{"compound": "monoclinic ZrSSe", "space_group": "P2/m, no. 10", "system": "sheet, 4 monolayers", "method": "HISS", "calculated band gap E_g [eV]": 1.53, "measured": "ZrSSe (P-3m1): band gap 1.46 eV (single crystal, n-type, approximate)"}
{"compound": "WCrB", "space_group": "Immm", "system": "neutral W vacancy, 30-atom cell", "method": "r2SCAN meta-GGA", "maximum displacement of a host atom from its unrelaxed position [angstrom]": 0.077}
{"compound": "orthorhombic PtIrZr₂Si₂(100) surface", "space_group": "Pmn2₁, no. 31", "system": "slab thickness = 7.8 Å", "method": "MS0", "density of states N(E) averaged over approximately E_F ± 0.2 eV [states/eV per atom]": 0.674}
{"compound": "KUF6", "space_group": "R-3", "system": "(11-20) surface, 11.5 Å film", "method": "HSE06 hybrid DFT", "calculated band gap E_g [eV]": 3.80}
{"compound": "cubic Al₁₂V(001) surface", "space_group": "Im3̄, no. 204", "system": "slab thickness = 7.5 Å", "method": "r2SCAN meta-GGA", "⟨d_NN⟩ [angstrom]": 2.674, "z_max − z_min of the slab's atomic positions [angstrom]": 6.243, "shortest interatomic distance [angstrom]": 2.640}
{"compound": "Ta5Si3", "space_group": "Fmmm", "system": "Pb substituting for Ta (11-fold site), 1 in 20", "method": "HISS", "density of states N(E) averaged over approximately E_F ± 0.4 eV [states/eV per atom]": 0.295}
{"compound": "cubic BiCs₂F₆(110) surface", "space_group": "Fm3̄m, no. 225", "system": "slab thickness = 9.9 Å", "method": "DFT (PBEsol)", "electron work function [eV]": 5.98}
{"compound": "monoclinic Ni₂PtFe₆(001) surface", "space_group": "C2/m, no. 12", "system": "slab thickness = 10.5 Å", "method": "HSE06 hybrid DFT", "density of states N(E) averaged over approximately E_F ± 0.2 eV [states/eV per atom]": 0.323, "spin polarisation near the Fermi level [%]": -12.31, "maximum site-projected spin moment [μB]": 3.280}
{"compound": "trigonal Nb₂SSeTe₂", "space_group": "P3m1, no. 156", "system": "neutral selenium antisite on the tellurium site (site 1 of 2), 24-atom host supercell", "method": "r2SCAN-L", "remark": "doubtful: the cells may differ in a second way, such as a distortion that only some of them made, so their differences needn't come from the stated change", "density of states N(E) averaged over approximately E_F ± 0.4 eV [states/eV per atom]": 0.636}
{"compound": "tetragonal PdRhLaSbAs", "space_group": "P4/nmm, no. 129", "system": "neutral rhodium vacancy, 30-atom host supercell", "method": "DFT (PBEsol)", "density of states N(E) averaged over approximately E_F ± 0.4 eV [states/eV per atom]": 0.443}
{"compound": "MnCoO4", "space_group": "C2/m", "system": "Fe substituting for Mn, 1 in 6", "method": "r2SCAN+D3(BJ)", "remark": "doubtful", "net magnetic moment of the simulation cell (spin only) [μB]": 17, "maximum site-projected spin moment [μB]": 2.677}
{"compound": "triclinic SnHfS₃Se", "space_group": "P1̄, no. 2", "system": "chlorine replacing selenium, substituted fraction x = 1/4", "method": "vdW-DF2", "remark": "doubtful: it includes the strain energy of another functional's geometry", "substitution energy [eV]": -0.59}
{"compound": "tetragonal VCs₂F₂Br₄", "space_group": "I4/mmm, no. 139", "method": "r2SCAN meta-GGA", "maximum site-projected spin moment [μB]": 0.982}
{"compound": "tetragonal Co₅Mn(110) surface", "space_group": "P4/mmm, no. 123", "system": "slab thickness = 10.3 Å", "method": "HSE06 hybrid DFT", "remark": "doubtful", "electron work function [eV]": 4.11}
{"compound": "cubic PtFeSc₂", "space_group": "Fm3̄m, no. 225", "system": "neutral iron vacancy, 32-atom host supercell", "method": "v2-sregTM", "density of states N(E) averaged over approximately E_F ± 0.4 eV [states/eV per atom]": 0.616, "spin polarisation near the Fermi level [%]": 1.46, "maximum site-projected spin moment [μB]": 1.039}
{"compound": "Ga7P3As4", "space_group": "R3", "system": "Se substituting for As (site 2 of 2), 1 in 8", "method": "DFT (PBEsol)", "remark": "doubtful", "substitution energy [eV]": 0.47}